Computed values

monoclinic germanium phosphide (space group C2/m, monoclinic) | r2SCAN+rVV10 | bulk-to-shear modulus ratio 1.26 | longitudinal sound velocity vL 4.19 km s⁻¹ | transverse elastic wave velocity vt 2.60 km s⁻¹ | average acoustic velocity 2.87 km s⁻¹ | Debye temperature (ΘD) 308 K | minimum lattice contribution to the thermal conductivity 0.68 W/(m·K)
ordered Hf0.375Zr0.625N (space group R-3m, rhombohedral) | r2SCAN meta-GGA (remark: metallic, and in good metals electrons carry most of the heat) | bulk-to-shear modulus ratio 1.66 | longitudinal sound velocity vL 7.08 km s⁻¹ | transverse elastic wave velocity vt 4.09 km s⁻¹ | average acoustic velocity 4.54 km s⁻¹ | Debye temperature (ΘD) 592 K | minimum lattice contribution to the thermal conductivity 1.6 W/(m·K)
AlCoFeMn (space group F-43m, cubic) | r2SCAN meta-GGA (remark: metallic, and in good metals electrons carry most of the heat) | bulk-to-shear modulus ratio 1.16 | longitudinal sound velocity vL 6.35 km s⁻¹ | transverse elastic wave velocity vt 4.03 km s⁻¹ | average acoustic velocity 4.43 km s⁻¹ | Debye temperature (ΘD) 577 K | minimum lattice contribution to the thermal conductivity 1.5 W/(m·K)
C16H20Cl2NiO10 (space group P-1, triclinic) | r2SCAN+rVV10 | bulk-to-shear modulus ratio 2.35 | longitudinal sound velocity vL 3.76 km s⁻¹ | transverse elastic wave velocity vt 1.96 km s⁻¹ | average acoustic velocity 2.19 km s⁻¹ | Debye temperature (ΘD) 305 K | minimum lattice contribution to the thermal conductivity 0.94 W/(m·K)
Rb2LiAlAs2 (space group Ibam) | r2SCAN+rVV10 | bulk-to-shear modulus ratio 1.65 | longitudinal sound velocity vL 3.62 km s⁻¹ | transverse elastic wave velocity vt 2.09 km s⁻¹ | average acoustic velocity 2.32 km s⁻¹ | Debye temperature (ΘD) 233 K | minimum lattice contribution to the thermal conductivity 0.49 W/(m·K)
V2ZnO2F8 (space group P-1, triclinic) | r2SCAN+rVV10 | bulk-to-shear modulus ratio 1.51 | longitudinal sound velocity vL 3.43 km s⁻¹ | transverse elastic wave velocity vt 2.03 km s⁻¹ | average acoustic velocity 2.25 km s⁻¹ | Debye temperature (ΘD) 282 K | minimum lattice contribution to the thermal conductivity 0.74 W/(m·K)
Au4MgSr2Ge3 (space group P-4m2, tetragonal) | r2SCAN meta-GGA (remark: metallic, and in good metals electrons carry most of the heat) | bulk-to-shear modulus ratio 2.62 | longitudinal sound velocity vL 3.51 km s⁻¹ | transverse elastic wave velocity vt 1.77 km s⁻¹ | average acoustic velocity 1.98 km s⁻¹ | Debye temperature (ΘD) 212 K | minimum lattice contribution to the thermal conductivity 0.50 W/(m·K)
Ga8IrY2 (space group P4/mmm, tetragonal) | r2SCAN meta-GGA (remark: metallic, and in good metals electrons carry most of the heat) | bulk-to-shear modulus ratio 1.84 | longitudinal sound velocity vL 4.48 km s⁻¹ | transverse elastic wave velocity vt 2.51 km s⁻¹ | average acoustic velocity 2.80 km s⁻¹ | Debye temperature (ΘD) 315 K | minimum lattice contribution to the thermal conductivity 0.76 W/(m·K)
cubic perovskite potassium magnesium hydride | r2SCAN meta-GGA | bulk-to-shear modulus ratio 1.07 | longitudinal sound velocity vL 6.96 km s⁻¹ | transverse elastic wave velocity vt 4.49 km s⁻¹ | average acoustic velocity 4.93 km s⁻¹ | Debye temperature (ΘD) 628 K | minimum lattice contribution to the thermal conductivity 1.6 W/(m·K)
GaRh6Nb5 (space group Immm, orthorhombic) | r2SCAN meta-GGA (remark: metallic, and in good metals electrons carry most of the heat) | bulk-to-shear modulus ratio 2.60 | longitudinal sound velocity vL 5.83 km s⁻¹ | transverse elastic wave velocity vt 2.94 km s⁻¹ | average acoustic velocity 3.29 km s⁻¹ | Debye temperature (ΘD) 394 K | minimum lattice contribution to the thermal conductivity 1.1 W/(m·K)
Zn3Pd2Ca2 (space group C2/m, monoclinic) | r2SCAN meta-GGA (remark: metallic, and in good metals electrons carry most of the heat) | bulk-to-shear modulus ratio 2.42 | longitudinal sound velocity vL 3.96 km s⁻¹ | transverse elastic wave velocity vt 2.04 km s⁻¹ | average acoustic velocity 2.29 km s⁻¹ | Debye temperature (ΘD) 253 K | minimum lattice contribution to the thermal conductivity 0.62 W/(m·K)
Ta9Co2S6 (space group P-62m, hexagonal) | r2SCAN meta-GGA (remark: metallic, and in good metals electrons carry most of the heat) | bulk-to-shear modulus ratio 2.30 | longitudinal sound velocity vL 4.53 km s⁻¹ | transverse elastic wave velocity vt 2.38 km s⁻¹ | average acoustic velocity 2.66 km s⁻¹ | Debye temperature (ΘD) 303 K | minimum lattice contribution to the thermal conductivity 0.76 W/(m·K)
Zn6PdSr2 (space group P-3m1, trigonal) | r2SCAN meta-GGA (remark: metallic, and in good metals electrons carry most of the heat) | bulk-to-shear modulus ratio 2.68 | longitudinal sound velocity vL 3.58 km s⁻¹ | transverse elastic wave velocity vt 1.79 km s⁻¹ | average acoustic velocity 2.00 km s⁻¹ | Debye temperature (ΘD) 221 K | minimum lattice contribution to the thermal conductivity 0.54 W/(m·K)
Ag4Cu2Y3 (space group C2/m, monoclinic) | r2SCAN meta-GGA (remark: metallic, and in good metals electrons carry most of the heat) | bulk-to-shear modulus ratio 4.72 | longitudinal sound velocity vL 3.57 km s⁻¹ | transverse elastic wave velocity vt 1.45 km s⁻¹ | average acoustic velocity 1.64 km s⁻¹ | Debye temperature (ΘD) 178 K | minimum lattice contribution to the thermal conductivity 0.48 W/(m·K)
SrLa2Pd9 (space group R-3m) | r2SCAN meta-GGA (remark: metallic, and in good metals electrons carry most of the heat) | bulk-to-shear modulus ratio 3.60 | longitudinal sound velocity vL 4.10 km s⁻¹ | transverse elastic wave velocity vt 1.85 km s⁻¹ | average acoustic velocity 2.08 km s⁻¹ | Debye temperature (ΘD) 231 K | minimum lattice contribution to the thermal conductivity 0.60 W/(m·K)
FeV2O10P2 (space group P21/c, monoclinic) | r2SCAN+U | bulk-to-shear modulus ratio 1.92 | longitudinal sound velocity vL 6.86 km s⁻¹ | transverse elastic wave velocity vt 3.81 km s⁻¹ | average acoustic velocity 4.24 km s⁻¹ | Debye temperature (ΘD) 559 K | minimum lattice contribution to the thermal conductivity 1.6 W/(m·K)